First-principles data

DFT (LDA) run on TaNbP₂ (space group Imm2), -0.5% biaxial strain in the (010) plane finished: longest Nb bond length in the first coordination shell = 2.508 Å, out-of-plane strain ε⊥ for the (010) orientation = 0.412 %
PET-MAD-S 1.6 (machine-learned potential) run on KNi2Se2 (space group I4/mmm), -1% biaxial strain in the (001) plane finished: strain energy Es = 0.430 meV per atom, average in-plane stress (σxx + σyy)/2 (tensile > 0) = -0.343 GPa
r2SCAN+rVV10 run on Cu₃Ag₃Sn₂ (space group P4mm) (remark: doubtful) finished: electronic density of states near the Fermi level (within about 0.2 eV) = 0.312 states/eV per atom
SCAN run on Sc₂InAlO₆ (space group R3), R3 order with 100% unlike pairs finished: calculated energy gap = 4.14 eV
r2SCAN+rVV10 run on Ga₂NP (space group P3m1) finished: electronic density of states near the Fermi level (within about 0.2 eV) = 0.066 states/eV per atom
DFT-PBE run on Ti₄CAs (space group I-4m2) finished: V/N = 16.8 Å³/atom
DFT-PBE run on Ruddlesden-Popper Sr₃Fe₂O₆, +1.2% biaxial strain in the (110) plane finished: out-of-plane strain ε⊥ for the (110) orientation = -0.582 %
DFT-PBEsol run on Cd₂Zn₆S₆TeSe (space group Pm), +2% biaxial strain in the (100) plane finished: average electron effective mass = 0.12 m_e
rVV10 run on AlBNP (space group Amm2) (remark: doubtful) finished: electronic density of states near the Fermi level (within about 0.4 eV) = 0.111 states/eV per atom
HSE06@PBE run on SiC (space group P3m1), +3% uniaxial strain along [0001], other dimensions held finished: calculated energy gap = 2.59 eV; vs lab value: unstrained SiC (phase not stated): band gap 2.86 eV (single crystal, 300 K, optical absorption)
SevenNet-0 (machine-learned potential) run on Ga₅P₂AsSb₂ (space group Cm) finished: bulk modulus K = 54 GPa
PET-OMat-S (machine-learned potential) run on Zn₂AsBr (space group R3m), +0.75% shear strain between [0001] and [1-100] (remark: doubtful: it relaxed to a cell whose proportions differ from the given one's by over 8%; without LO-TO splitting) finished: highest phonon wavenumber at q = 0 (without LO–TO splitting) = 255 cm⁻¹
SevenNet-l3i5 (machine-learned potential) run on InGa2AlS6 (space group R3) finished: Voigt–Reuss–Hill shear modulus = 20.24 GPa, modulus of elasticity (Hill average) = 56.14 GPa, c11 = 133.8 GPa, c12 = 79.45 GPa, c13 = 47.29 GPa, c33 = 130.8 GPa
DFT-PBEsol run on Al₆P₅As (space group P3m1) finished: formation energy from the elements = -0.55 eV atom⁻¹
DFT-PBEsol run on In₃Br₂I (space group P-6m2) finished: c13 = 20.58 GPa, c33 = 35.70 GPa, c44 = 12.04 GPa, Poisson's ratio (Voigt–Reuss–Hill average) = 0.384, polycrystalline longitudinal sound velocity = 2.240 km/s, S-wave velocity of the polycrystalline material = 0.972 km/s
DFT-PBEsol run on tetragonal perovskite BaTiO₃, -0.5% biaxial strain in the (001) plane finished: strain energy Es = 0.626 meV per atom, average in-plane stress (σxx + σyy)/2 (tensile > 0) = -1.478 GPa
PBE+D3(BJ) run on ZrBr (space group R-3m), on the lattice of ZrCl finished: mean carrier speed at the Fermi energy = 2.263 10⁵ m/s
DFT-PBEsol run on Si₂GeC (space group P1) finished: electronic density of states near the Fermi level (within about 0.4 eV) = 0.093 states/eV per atom
DFT-PBE run on Hg₃SeTe₂ (space group C222) finished: calculated energy gap = 0.00 eV
DFT-PBE run on Ag5CuSn2 (space group Pmm2), -3% biaxial strain in the (010) plane finished: V/N = 18.4 Å³/atom
DFT-PBE run on InGaAlP3 (space group P3m1) finished: calculated min. direct gap = 1.182 eV
DFT (LDA) run on In4Sb3P (space group P-43m), -0.75% uniaxial strain along [110] finished: strain energy Es = 0.298 meV per atom, tension-positive uniaxial stress = -0.441 GPa
B3LYP+SOC run on zincblende GaSb, -0.75% biaxial strain in the (110) plane finished: calculated energy gap = 0.40 eV; vs lab value: unstrained GaSb (ZnS type, F-43m): band gap 0.7 eV (298 K)
DFT-PBE run on NiAl₂B₆ (space group C2/m) finished: electronic density of states near the Fermi level (within about 0.2 eV) = 0.223 states/eV per atom
AM05 run on ZnCdGaSc₃O₈ (space group R3m) (remark: doubtful: it includes the strain energy of another functional's geometry) finished: formation energy from the elements = -2.63 eV atom⁻¹
DFT-PBEsol run on Sr₂TiGeO₆ (space group Fm-3m) finished: εs = 37.9
DFT-PBEsol run on Na3InF6 (space group Fm-3m), at 20 GPa (remark: without LO-TO splitting) finished: highest phonon wavenumber at q = 0 (without LO–TO splitting) = 742 cm⁻¹
HSE06@PBE run on Na₄Au₂SbAs (space group Amm2), -0.75% biaxial strain in the (100) plane finished: calculated min. direct gap = 0.720 eV
DFT-PBEsol run on AgCuAl₃ (space group P3m1) finished: electronic density of states near the Fermi level (within about 0.2 eV) = 0.289 states/eV per atom
DFT-PBEsol run on Ti2ZrNbGe2Si6 (space group C222), +1.6% biaxial strain in the (010) plane finished: longest Nb bond length in the first coordination shell = 2.836 Å, out-of-plane strain ε⊥ for the (010) orientation = -0.564 %
r2SCAN+SOC run on In₂AlAsSb₂ (space group P3m1) (remark: doubtful) finished: electronic density of states near the Fermi level (within about 0.2 eV) = 0.024 states/eV per atom
PET-OMat-S (machine-learned potential) run on TiTaAl₄ (space group F222) finished: V/N = 16.6 Å³/atom